Simulation summary

At the LDA level, BaRu2Bi2 (space group I4/mmm, #139) shows a density of electronic states g(E) within roughly 0.2 eV on either side of the Fermi level of 0.413 states/eV per atom.
At the PBEsol+SOC level, L11 AgSbTe2 shows a density of electronic states g(E) within roughly 0.2 eV on either side of the Fermi level of 0.250 states/eV per atom.
At the PBE level, MnFeNi6 (space group P4/mmm, #123) (+0.8% uniaxial strain along [001]) shows a density of electronic states g(E) within roughly 0.2 eV on either side of the Fermi level of 0.742 states/eV per atom, a spin polarisation near the Fermi level of -39.66 %, a largest atomic spin magnetic moment of 3.376 μ_B, a strain energy per atom of 0.381 meV/atom and a uniaxial stress (tension positive) of 1.320 GPa.
At the PBEsol level, TbAu2In (space group Fm-3m, #225) shows a density of electronic states g(E) within roughly 0.2 eV on either side of the Fermi level of 2.104 states/eV per atom, a mean Fermi speed of 1.739 10⁵ m/s, a spin polarisation near the Fermi level of -79.48 % and a largest atomic spin magnetic moment of 5.747 μ_B.
At the PBEsol level, In (space group Pm-3m) shows a density of electronic states g(E) within roughly 0.2 eV on either side of the Fermi level of 0.531 states/eV per atom, a mean Fermi speed of 13.45 10⁵ m/s, a C11 of 98.03 GPa, a C12 of 12.40 GPa and a C44 of -6.05 GPa.
At the RPBE level, LaIn3 (space group Pm-3m, #221) shows a density of electronic states g(E) within roughly 0.2 eV on either side of the Fermi level of 0.528 states/eV per atom.
At the SCAN level, SnSi3C2Ge2 (space group P3m1, #156) shows a density of electronic states g(E) within roughly 0.2 eV on either side of the Fermi level of 0.176 states/eV per atom.
According to PBE, CuZnS2 (space group P-4m2, #115) (-1% biaxial strain in the (110) plane) has a density of electronic states g(E) within roughly 0.2 eV on either side of the Fermi level of 0.689 states/eV per atom, a mean Fermi speed of 3.227 10⁵ m/s, a strain energy per atom of 0.898 meV/atom and an average in-plane stress (tensile positive) of -0.637 GPa.
At the PBEsol level, MoVP2I2 (space group P-6m2) shows a density of electronic states g(E) within roughly 0.2 eV on either side of the Fermi level of 0.900 states/eV per atom, a spin polarisation near the Fermi level of 58.64 % and a largest atomic spin magnetic moment of 1.393 μ_B.
According to optB86b-vdW, Ta2W3C2N3 (space group Pm, #6) has a density of electronic states g(E) within roughly 0.2 eV on either side of the Fermi level of 0.192 states/eV per atom.
At the PBE level, Ni2Cu3 (space group I4/mmm, #139) (+2% uniaxial strain along [110]) (remark: doubtful) shows a density of electronic states g(E) within roughly 0.2 eV on either side of the Fermi level of 0.821 states/eV per atom.
According to PBE, Mn (space group Im-3m, #229) (remark: not the ground state) has a density of electronic states g(E) within roughly 0.2 eV on either side of the Fermi level of 2.055 states/eV per atom, a mean Fermi speed of 2.605 10⁵ m/s, a spin polarisation near the Fermi level of 53.41 %, a GH of 57.53 GPa, a VRH Young's modulus of 160.1 GPa and a C11 of 261.8 GPa. In experiments on Mn (A12, I-43m), the Young's modulus is 196.13 GPa. In experiments on Mn (α, cubic, I-43m), the shear modulus is 78 GPa.
At the optB86b-vdW level, rock salt NbC shows a density of electronic states g(E) within roughly 0.2 eV on either side of the Fermi level of 0.370 states/eV per atom and a mean Fermi speed of 8.024 10⁵ m/s.
At the PBE+D3(BJ) level, AuAlO2 (space group P3m1, #156) (remark: doubtful) shows a density of electronic states g(E) within roughly 0.2 eV on either side of the Fermi level of 0.428 states/eV per atom.
According to LDA, BeGeAs2 (space group R3m, #160) has a density of electronic states g(E) within roughly 0.2 eV on either side of the Fermi level of 0.060 states/eV per atom.
According to rSCAN, Li2AuBi (space group F-43m, #216) has a density of electronic states g(E) within roughly 0.2 eV on either side of the Fermi level of 0.103 states/eV per atom.